| Crystal | Space group | Case | experiment | Method | Result |
|---|---|---|---|---|---|
| Pd2YSi2 | I4/mmm | - | - | r²SCAN | modulus of elasticity in shear 59 GPa; elastic modulus 157 GPa |
| Ni2ScLu | Fm-3m | - | - | r²SCAN | modulus of elasticity in shear 44 GPa; elastic modulus 117 GPa |
| IrCu3La4O12 | P-1 | - | - | r²SCAN | mean atomic volume 12 A^3/atom |
| Cr4CsO8 | I4/m | - | - | r2SCAN+U | crystal density 5.30 g cm⁻³; energy above the convex hull of competing phases 70 meV atom⁻¹; N(EF) 0.17 per eV per atom |
| BiPb2Ni3Hf3 | Imm2 | - | - | r²SCAN | ΔHf -0.4 eV/atom |
| BiNaSI2 | Cmcm | - | - | r²SCAN | net spin moment 0.0 Bohr magnetons per atom |
| NbFeN2 | P6_3/mmc | - | - | r²SCAN | maximum on-site magnetic moment 3.43 Bohr magnetons; saturation magnetization 0.00 T; absolute DOS spin polarization at EF 0.0 %; energy advantage of parallel spin alignment over the best alternative arrangement -107 meV per magnetic atom |
| Bi4Ag3La3 | I-43d | - | - | GGA-PBE | mean atomic volume 29 A^3/atom |
| Sb2Se2S | R-3m | - | - | r2SCAN+rVV10 | ΔHf -0.3 eV/atom |
| In2PdSr | Cmcm | - | - | r²SCAN | crystal density 7.12 g cm⁻³; crystal binding energy relative to isolated atoms 3.37 eV/atom; N(EF) 0.40 per eV per atom |
| BePd2Mn | P4/mmm | - | - | r²SCAN | net spin moment 0.0 Bohr magnetons per atom |
| MoGaO3 | R3c | - | - | r2SCAN+U | computed Eg (direct) 2.30 eV |
| MnNa2O4 | Cmcm | - | - | r2SCAN+U | crystal density 2.91 g cm⁻³; energy above the convex hull of competing phases 63 meV atom⁻¹ |
| Na2H2O | P4_2/m | - | - | GGA-PBE | net spin moment 0.0 Bohr magnetons per atom |
| TiCl2F | Immm | - | - | r2SCAN+U | mean atomic volume 21 A^3/atom |
| LiSrVO4 | Cc | - | - | r2SCAN, of the electrons alone, at long wavelengths | real part of the refractive index 1.801; birefringence Δn 0.054 |
| Au2CdSe2 | C222 | - | - | r2SCAN+rVV10 | ΔHf -0.2 eV/atom |
| CaKGeS3 | Cm | - | - | HSE06 | computed VBM–CBM gap 3.5 eV |
| RuMoGe | Pnma | ISPIN = 1 | - | r²SCAN | modulus of elasticity in shear 75 GPa; elastic modulus 204 GPa |
| Ni2MnVSb2 | I-42d | transition: Curie | - | PBE force theorem | Curie-Weiss temperature ΘCW from force-theorem exchange parameters 467 K; force-theorem magnon bandwidth 210 meV; coefficient D of the long-wavelength magnon dispersion ħω ≈ Dq² from the force theorem 326 meV Å² |
| Cs2NaMnBr6 | C2/m | - | - | r2SCAN+U | crystal density 3.96 g cm⁻³; energy above the convex hull of competing phases 28 meV atom⁻¹ |
| B2 CaO | - | - | CaO (Fm-3m): density = 3.32 g/cm³ (theoretical density), cohesive energy = 5.43 eV per atom | r2SCAN+rVV10 | crystal density 3.85 g cm⁻³; energy above the convex hull of competing phases 461 meV atom⁻¹; crystal binding energy relative to isolated atoms 5.35 eV/atom |
| BaFe2O4 | I-4 | - | BaFe2O4 (hexagonal, P63/mmc): density = 4.78 g/cm³ (298 K, X-ray) | GGA-PBE | crystal density 4.25 g cm⁻³; energy above the convex hull of competing phases 42 meV atom⁻¹; crystal binding energy relative to isolated atoms 5.28 eV/atom |
| Fe4YB12 | Immm | - | - | r²SCAN | K0 111 GPa |
| delta-TiN | - | - | cohesive energy = 305 kcal/mol | the RPA on formation and cohesion (on PBEsol's orbitals) | E_coh (RPA) 6.34 eV/atom |
| MnCuF4 | Pc | - | - | r2SCAN+U | ΔHf -2.4 eV/atom |
| spinel Fe2MnO4 | Fd-3m | transition: Curie | Curie temperature = 300 °C, or 573 K (polycrystal) | r2SCAN+U fit to orders, Monte Carlo | TC (energy-mapping method) 538 K |
| BaNiF5 | Immm | - | - | r2SCAN+U | ΔHf -2.9 eV/atom |
| LuZrCl7 | P-1 | - | - | GGA-PBE | crystal density 2.32 g cm⁻³; energy above the convex hull of competing phases 29 meV atom⁻¹; crystal binding energy relative to isolated atoms 4.29 eV/atom |
| Ru2KP2 | I4/mmm | - | - | r2SCAN+rVV10 | ΔHf -0.7 eV/atom |
| LuTlTe2 | R-3m | - | - | r2SCAN+rVV10 | computed VBM–CBM gap 0.7 eV |
| MnPbF6 | R-3m | - | - | r2SCAN+U | net spin moment 0.0 Bohr magnetons per atom |